Computed values

When a neutral Te self-interstitial (Te(i)) in Zr6RuTe2 [P31m, #157] (27-atom supercell, elemental reference states) is calculated with HSE06 hybrid DFT (remark: doubtful: it includes the strain energy of another functional's geometry), the energy of formation is 2.3 eV.